At the r²SCAN+D4 level, SbTe3 (space group Cmcm) shows a total magnetic moment per atom of 0.00 μB/atom.
According to r²SCAN+rVV10, CaPt(CN)4 (space group I4/m) has a total magnetic moment per atom of 0.00 μB/atom.
At the r²SCAN level, orthorhombic O4 Pb1 Zr1 (space group #65) shows a total magnetic moment per atom of 0.00 μB/atom.
At the r²SCAN+rVV10 level, Gd4IrTe3 (space group P21/m) shows a total magnetic moment per atom of 1.87 μB/atom.